Formula; Space group; System; Method; Remark; Substitution energy E_sub [eV]
hexagonal Pd5AuIn3; P6_3/mcm, #193; Li_Pd (14-fold site), 1 in 20; PET-MAD-S 1.6 (machine-learned potential); -; -0.10
monoclinic ordered W0.5Mo0.5STe; P2_1/m, #11; I_S (next to 3 W), 1 in 8; optPBE-vdW; -; 0.84
orthorhombic GaB4P5; Imm2, #44; Ge_B (site 1 of 2), 1 in 12; DFT-LDA; doubtful: it includes the strain energy of another functional's geometry; 1.92
rhombohedral Ba5La3S8; R-3m, #166; Br_S (next to 4 Ba and 2 La), 1 in 16; SG4; doubtful: it includes the strain energy of another functional's geometry; 0.95
Ni2CuZn5; I4/mmm; Pd substituting for Cu, 1 in 4; AM05; doubtful: it includes the strain energy of another functional's geometry; -0.74
rhombohedral Mg3Rh3Bi; R-3m, #166; As_Bi, 1 in 4; GGA-PBEsol; -; -0.71
Co2AlSi2; P-3m1; Fe substituting for Co, 1 in 18; PET-OMat-S (machine-learned potential); -; 0.43
trigonal Ag2Cu; P-3m1, #164; Pb_Ag (site 2 of 3), 1 in 24; BEEF-vdW; doubtful: it includes the strain energy of another functional's geometry; 0.59
monoclinic AgCdInSe3; Cm, #8; Au_Cd, 1 in 6; PET-OMat-S+D3(BJ) (machine-learned potential); -; 1.62
monoclinic SnGe2Si9; Cm, #8; Pb_Sn, 1 in 4; r²SCAN; -; 0.68
layered perovskite distrontium ruthenate; I4/mmm, #139; P_O (next to 1 Ru), 1 in 20; DFT-LDA; doubtful: it includes the strain energy of another functional's geometry; 6.20
orthorhombic CsCdZn3As3; Pmm2, #25; Ga_Zn (site 2 of 3), 1 in 12; BEEF-vdW; doubtful; 0.19
Ag5Cu4; C2/m; Ni substituting for Ag (site 2 of 3), 1 in 20; r²SCAN+rVV10; doubtful: it includes the strain energy of another functional's geometry; 0.56
tetragonal Sn5Ge7; P-4m2, #115; B_Ge (site 4 of 4), 1 in 14; GGA-PBEsol; -; 0.99
trigonal K3HfTa2O9; P-3m1, #164; W_Ta, 1 in 6; GGA-PBEsol; -; 0.39
hexagonal V5P3; P6_3/mcm, #193; Te_P, 1 in 12; r²SCAN-L; doubtful: it includes the strain energy of another functional's geometry; 3.62
chalcopyrite cadmium germanium arsenide; -; Si_As, 1 in 16; rev-vdW-DF2; -; 1.12
tetragonal Hf3Ge2; P4/mbm, #127; Mg_Ge, 1 in 12; vdW-DF-cx; doubtful: it includes the strain energy of another functional's geometry; 2.87
monoclinic ordered TaW0.5Mo0.5N2; P2/m, #10; Bi_Ta (site 2 of 2), 1 in 8; r²SCAN; -; 7.21
tetragonal Ti5Te4; I4/m, #87; Zr_Ti (7-fold site), 1 in 15; HSE; doubtful: it includes the strain energy of another functional's geometry; -0.24
trigonal Cd4Hg2SeTe5; P3m1, #156; P_Te (site 5 of 5), 1 in 15; HSE; doubtful: it includes the strain energy of another functional's geometry; 1.63
Sr3ZnPtO6; R-3c; B substituting for Zn, 1 in 4; MACE-MPA-0 (machine-learned potential); -; -0.82
monoclinic CaV2O5; P2_1/m, #11; P_O (next to 3 V), 1 in 20; GGA-PBEsol; doubtful: it relaxed to a cell whose proportions differ from the given one's by over 8%; 5.44
tetragonal Ga4N2AsSb; P-4m2, #115; P_Sb, 1 in 4; PET-OMat-S (machine-learned potential); -; -1.00